DFT results

Within PBEsol, hexagonal Ba1 H1 I1 Se1 (P63mc) (on the lattice of BaHSI) is found to have a C11 of 25.44 GPa, a C12 of 27.81 GPa, a C13 of 16.04 GPa, a C33 of 23.87 GPa and a C44 of 10.98 GPa.

MnFeSi2 (Fm-3m) was studied in r2SCAN, where its mean atomic volume equals 10.5 A^3/atom.

Within AM05, Pd8Li (I4/mmm) (on the lattice of Pd8Cu) is found to have an electronic density of states near the Fermi level (within about 0.2 eV) of 1.346 states/eV per atom.

trigonal Nb1 Se6 Sn3 Te2 (P3m1) was studied in LDA (remark: doubtful: it includes the strain energy of another functional's geometry), where its E_f equals -0.24 eV/atom.

Within HSE06, Ca2Pt2GaSn3 (Cm) (at 1 GPa) is found to have a calculated band-gap energy of 0.00 eV.

trigonal La1 Nb1 O6 Zr1 (P-31c) was studied in HSE06, where its C33 equals 154.3 GPa, its C44 equals 55.51 GPa, its VRH Poisson's ratio equals 0.320, its polycrystalline longitudinal elastic wave velocity vl equals 6.401 km/s, its polycrystalline shear wave velocity equals 3.295 km/s and its Debye temperature from elastic constants equals 452.3 K.

Within r2SCAN, monoclinic Cr1 Mo6 Ta1 (Cm) is found to have an electronic density of states near the Fermi level (within about 0.4 eV) of 0.538 states/eV per atom and an energy relative to the Cmmm ordering of -5.872 meV/atom.

Within PBEsol, orthorhombic Co1 Ge3 Pd2 Ti3 (Amm2) (-0.5% biaxial strain in the (001) plane) is found to have a calculated band-gap energy of 0.00 eV.

FeIr4Cd3 (P4/mmm) was studied in r2SCAN, where its C13 equals 176.8 GPa, its C33 equals 226.4 GPa, its C44 equals 111.4 GPa, its largest on-site spin moment equals 3.481 μB, its VRH Poisson's ratio equals 0.351 and its polycrystalline longitudinal elastic wave velocity vl equals 4.282 km/s.

Ni3Sn-type Ni3In was studied in r2SCAN, where its mean atomic volume equals 12.7 A^3/atom.

Within PBEsol, tetragonal C4 Cs1 Cu2 K1 (P4/mmm) (+0.5% biaxial strain in the (001) plane) is found to have an E_strain of 0.083 meV/atom and an average in-plane stress (tensile positive) of 0.202 GPa.

tetragonal Al1 Ni4 Si3 Y2 (P-4m2) was studied in HSE06 (remark: doubtful: it includes the strain energy of another functional's geometry), where its E_f equals -0.86 eV/atom.